Crystal	System	Method	Remark	Length of the hop over the barrier [Å]	Largest net move of an atom of the glass in the hop over the barrier [Å]	Barrier of that single hop from its shallower side (at coarser settings) [eV]	Barrier of that single hop from its deeper side (at coarser settings) [eV]
amorphous-phase Nb2O5	one N2 molecule, at one cell's bottleneck, in a ring of 7 Nb and 7 O atoms, centred 1.93 Å from the nearest atom of the undisturbed glass, closest contact N to O 2.31 Å	r²SCAN+rVV10	a learned potential made the glass; bonds of the glass change	7.7	0.5	0.51	2.19
SiOₓ glass (x = 1.5, simulated as Si44O66)	one He atom, at one cell's bottleneck, in a ring of 7 Si and 5 O atoms, centred 2.28 Å from the nearest atom of the undisturbed glass, closest contact He to O 2.38 Å	r²SCAN+rVV10	the glass is a bond-switching model	4.9	0.0	0.20	0.21